First-principles data

With r²SCAN, we obtain for La<sub>2</sub>(CN<sub>2</sub>)NCl (Cmmm) a position of the strongest infrared absorption band of 2091 1/cm, a maximum IR mode intensity of 3823 km/mol, a total IR intensity of 10799 km/mol and a highest polar LO phonon frequency of 2164 1/cm.
With r²SCAN, we obtain for Au<sub>3</sub>AsS<sub>3</sub> (R3c) a vibrational Helmholtz free energy at 50 K of 31 meV/atom, a vibrational Helmholtz free energy at 100 K of 24 meV/atom, a vibrational Helmholtz free energy at 200 K of -2 meV/atom, a vibrational Helmholtz free energy at 298 K of -38 meV/atom, a vibrational Helmholtz free energy at 600 K of -189 meV/atom and a vibrational Helmholtz free energy at 1000 K of -450 meV/atom.